First-principles data

| compound | space group | system | method | remark | result |
|---|---|---|---|---|---|
| Ni8Sb | I4/mmm | (100) surface, 11.3 Å film | PET-OMat-S (machine-learned potential) | - | E_surf 2.12 J/m² |
| Bi2O2Te | I4/mmm | Cl_O, 1 in 10 | r2SCAN | - | calculated maximum gap around the Fermi energy 0.358 eV; calculated gap between the highest occupied and lowest unoccupied levels 0.000 eV |
| Ge2Sb2Se5 | P-3m1 | nanosheet, 1 layer | r²SCAN+rVV10 | - | cleavage energy Ecl 0.31 J/m² |
| Y9Al3S2O | P-3m1 | - | r2SCAN | doubtful: the cell and its end members may not have kept one structure | ΔE_mix vs. Pm-3m Y3AlO and Pm-3m Y3AlS 8.933 meV/atom |